DFT results

1. Ga3BP4 [P-4m2, no. 115], (001) plane strained biaxially by +2.25%, remaining dimensions unchanged: MACE-MPA-0+D3(BJ) (machine-learned potential) elastic strain energy 10.40 meV per atom, ⟨σ∥⟩ (tension positive) 3.985 GPa
2. CoIn [Pm-3m, no. 221], in the RhIn lattice: hybrid DFT (HSE06) magnetic moment per atom 0.8 μ_B/atom
3. MgYNS [P4/mmm, no. 123]: DFT (LDA) lowest Γ-point phonon frequency excluding acoustic modes (imaginary reported as negative) -245.4 1/cm
4. dihafnium selenide (Hf2Se) [P63/mmc, no. 194]: DFT-PBEsol average volume per atom 20 Å3/atom
5. sodium telluride (Na2Te) [P4/nmm, no. 129]: DFT (r2SCAN) calculated smallest direct gap 2.334 eV
6. Mg3CdSe4 [P-4m2, no. 115]: PBEsol+SOC average volume per atom 27 Å3/atom
7. CsAgTe [P-6m2, no. 187]: DFT (r2SCAN) lowest Γ-point phonon frequency excluding acoustic modes (imaginary reported as negative) 55.90 1/cm
8. Al2CS [P-4m2, no. 115]: DFT (r2SCAN) cell parameter a 3.441 angstrom, c-axis length 5.124 angstrom, D_calc 2.684 g/cc, mean nearest-neighbour (NN) spacing 2.066 angstrom